Calculated properties

| formula | symmetry | system | theory | remark | result |
|---|---|---|---|---|---|
| cubic Ni3CoSi8 | Pm-3m, no. 221 | substitutional Au on the Ni site (Au_Ni), 1/6 substitution | PBEsol | - | density of states within about 0.4 eV of the Fermi level 0.256 states/eV per atom |
| NbWAlC | P-6m2 | - | r²SCAN | - | density of states within about 0.4 eV of the Fermi level 0.429 states/eV per atom |
| orthorhombic WSiGe | Pmmn, no. 59 | substitutional Zr on the W site (Zr_W) (next to 4 Ge and 6 Si), Zr doping level: 25% | LDA | - | density of states within about 0.4 eV of the Fermi level 0.260 states/eV per atom |
| HfMoC2 | P-3m1 | Nb substituting for Hf, 1 in 9 | PBE | - | density of states within about 0.4 eV of the Fermi level 0.467 states/eV per atom |
| HfSnSe4 | I41/a | - | PBEsol | doubtful | density of states within about 0.4 eV of the Fermi level 0.217 states/eV per atom |
| monoclinic Co3Mo3Ge2Si2 | Pm, no. 6 | - | PBEsol | - | density of states within about 0.4 eV of the Fermi level 0.874 states/eV per atom |
| hexagonal AlTaTi2C2 | P63/mmc, no. 194 | substitutional Mg on the Ti site (Mg_Ti), Mg doping level: 25% | LDA | - | density of states within about 0.4 eV of the Fermi level 0.436 states/eV per atom |
| NiCuAl3 | P3m1 | - | PBE | - | density of states within about 0.4 eV of the Fermi level 0.210 states/eV per atom |
| trigonal SnSi2Ge3 | P3m1, no. 156 | neutral Si vacancy (V_Si) (site 2 of 2), supercell of 24 atoms | r²SCAN | - | density of states within about 0.4 eV of the Fermi level 0.187 states/eV per atom |
| triclinic AuCd3P6 | P-1, no. 2 | - | PBE+D3 | - | density of states within about 0.4 eV of the Fermi level 0.263 states/eV per atom |
| NbWS2Se2 | Pmm2 | - | PBE+rVV10L | doubtful | density of states within about 0.4 eV of the Fermi level 0.447 states/eV per atom |
| trigonal NbHfC2 | P3m1, no. 156 | substitutional P on the C site (P_C), 1/18 substitution | r²SCAN | - | density of states within about 0.4 eV of the Fermi level 0.336 states/eV per atom |
| orthorhombic VNbTi2Si8 | Pmm2, no. 25 | substitutional Ge on the Si site (Ge_Si) (site 1 of 8), Ge doping level: 12.5% | RPBE | - | density of states within about 0.4 eV of the Fermi level 0.449 states/eV per atom |
| Hf2TiCN2 | P3m1 | Cl substituting for C, 1 in 4 | r²SCAN | - | density of states within about 0.4 eV of the Fermi level 0.325 states/eV per atom |
| hexagonal ZnMg7 | P-6m2, no. 187 | - | r²SCAN | doubtful | density of states within about 0.4 eV of the Fermi level 0.316 states/eV per atom |
| trigonal Cu3Co4 | P3m1, no. 156 | substitutional Ni on the Co site (Ni_Co) (site 8 of 8), Ni doping level: 12.5% | WC | - | density of states within about 0.4 eV of the Fermi level 0.769 states/eV per atom; spin polarisation near the Fermi level -50.05 %; net spin moment of the cell 11.48 μB; largest spin moment on one atom 1.593 μB |
| trigonal Zn2CaSb2 | P-3m1, no. 164 | - | AM05 | - | density of states within about 0.4 eV of the Fermi level 0.040 states/eV per atom |
| cubic Laves phase LaMg2 | - | neutral interstitial Mg (Mg_i), supercell of 24 atoms | PBEsol | - | density of states within about 0.4 eV of the Fermi level 0.883 states/eV per atom |
| tetragonal Al4CuPt | I422, no. 97 | substitutional Fe on the Al site (Fe_Al), 1/16 substitution | RPBE | - | density of states within about 0.4 eV of the Fermi level 0.428 states/eV per atom; spin polarisation near the Fermi level -11.85 %; net spin moment of the cell 2.729 μB; largest spin moment on one atom 2.712 μB |
| orthorhombic ReMoS2Te2 | Imm2, no. 44 | - | revTPSS | - | density of states within about 0.4 eV of the Fermi level 0.394 states/eV per atom |
| hexagonal Sc3NSe3 | P-62m, no. 189 | neutral N vacancy (V_N), supercell of 28 atoms | PBE+D3(BJ) | - | density of states within about 0.4 eV of the Fermi level 0.352 states/eV per atom |
| B19 PtTi | Pmma, no. 51 | - | r²SCAN | - | density of states within about 0.4 eV of the Fermi level 0.881 states/eV per atom |
| Ru2NiAl3 | Cmmm | Fe substituting for Ru, 25% Fe | rSCAN | doubtful | density of states within about 0.4 eV of the Fermi level 0.356 states/eV per atom |
| orthorhombic Ni4PdMnCo6Fe4 | Fmmm, no. 69 | - | PBEsol | - | density of states within about 0.4 eV of the Fermi level 1.030 states/eV per atom; spin polarisation near the Fermi level -26.45 %; largest spin moment on one atom 2.893 μB; energy of mixing from Fe2Co3MnNi2 and Fe2Co3PdNi2 in the Pmmm structure 7.438 meV/atom |
| hexagonal RhGe | P63mc, no. 186 | (11-20)-oriented surface, film thickness 5.6 Å | PBE | - | density of states within about 0.4 eV of the Fermi level 0.752 states/eV per atom |
| La2Al3In | Pmm2 | - | PBE | - | density of states within about 0.4 eV of the Fermi level 0.536 states/eV per atom |
| NbSiC2 | P3m1 | - | TPSS | - | density of states within about 0.4 eV of the Fermi level 0.335 states/eV per atom |
| CsSeO4 | I41/amd | - | PBE | - | density of states within about 0.4 eV of the Fermi level 0.801 states/eV per atom |
| monoclinic Mo3Co3W2 | C2, no. 5 | - | TPSS | - | density of states within about 0.4 eV of the Fermi level 1.135 states/eV per atom |
| TaSiC2 | R3m | - | PBEsol | - | density of states within about 0.4 eV of the Fermi level 0.346 states/eV per atom |
| Fe3Co4 | I4mm | - | r²SCAN | - | density of states within about 0.4 eV of the Fermi level 0.605 states/eV per atom; spin polarisation near the Fermi level -58.25 %; largest spin moment on one atom 2.887 μB |
| rock-salt ZrN | - | substitutional Hf on the Zr site (Hf_Zr), 1/16 substitution | r²SCAN | - | density of states within about 0.4 eV of the Fermi level 0.311 states/eV per atom |